| compound | symmetry | system | method | remark | result |
|---|---|---|---|---|---|
| 4H-SiC | - | iridium in an interstitial position, spin state with total moment 1 μB for defect charge +2 and 0 μB for defect charge +1, metastable form of the defect at charge +1 | DD-r2SCAN | one charge is never the lowest (negative U) | transition level above valence band (+2/+1) 1.76 eV; transition level below conduction band (+2/+1) 1.75 eV |
| monoclinic HfO₂ | - | hafnium-site rhodium | r2SCAN with HSE06 band edges | less sure for a partly filled d or f shell; the carriers may be the host's own; a charge may not be stable; the host's gap may be too narrow | transition level above valence band (+2/+1) 0.52 eV; transition level below conduction band (+2/+1) 5.17 eV |
| interstitial In in amorphous Si₂N₂O | - | ensemble mean over amorphous models, lowest-energy site in each | r2SCAN+rVV10 on r2SCAN geometries | not checked against measurements; a learned potential made the glass; the guest binds to a flaw of the glass in some cells; inside a band | transition level above valence band (+3/+2) -0.44 eV; transition level above valence band (+2/+1) -0.02 eV |
| ordered Hf₀.₅Zr₀.₅O₂ | Cmmm | oxygen-site silicon, at the 4g position coordinated by 1 Hf and 2 Zr atoms, mean bond length 2.10 Å | HSE06 hybrid DFT | an unsure finite-size correction; the host's gap may be too narrow | transition level above valence band (+6/+4) 2.94 eV; transition level below conduction band (+6/+4) 2.38 eV |